DFT results

| crystal | system | theory | remark | A_iso(¹⁷O) [MHz] | principal ¹⁷O HFCC (smallest in magnitude) [MHz] | principal ¹⁷O hyperfine coupling constant of intermediate magnitude [MHz] | principal value of A(¹⁷O) with the largest magnitude [MHz] |
|---|---|---|---|---|---|---|---|
| low-density amorphous InGaZnO₄ (4.75 g/cm³) | O atom (neighbours Ga at 1.83 Å (which has 4 O), Zn at 1.96 Å (4 O), In at 2.18 Å (3 O); 3.1 Å from the defect) at an O vacancy holding one H (charge 0; as H on metal; the missing O was bonded to 2 In and 1 Zn; nearest metals In at 2.1 Å, Zn at 2.5 Å, In at 2.5 Å, Zn at 2.6 Å and Zn at 3.7 Å) | r²SCAN | not checked against measurements; a learned potential made the glass; this form is never the stable one in HSE06 | -77.0 | -65.0 | -65.0 | -101 |